Calculated properties

hybrid DFT (HSE06) gives La2Al2Se [R-3m] a density of states within about 0.2 eV of the Fermi level of 0.316 states/eV per atom, a shear modulus (Hill average) of 46.15 GPa, a Young's modulus (Hill average) of 112.2 GPa, an elastic constant C11 of 144.2 GPa, an elastic constant C12 of 35.86 GPa and an elastic constant C13 of 40.44 GPa.

HSE06+D3(BJ) gives Hf2S4Br3Cl [P1] a theoretical smallest direct gap of 2.607 eV.

DFT (LDA) gives NaLiMgTe2 [I-4m2] an electron effective mass of 0.17 electron masses.

DFT (PBEsol) gives MoPt [Pmma] (-0.8% biaxial strain in the (010) plane) a theoretical band gap of 0.00 eV.